Calculated properties

Cr2VS4 (No. 8) was studied in DFT-r2SCAN, where its EFG Vzz (V) equals 1.14 ×10²¹ V/m², its quadrupole asymmetry parameter for vanadium equals 0.95, its modulus of the vanadium nuclear quadrupole coupling e²Qq/h equals 1.43 MHz and its highest V NQR frequency equals 0.277 MHz.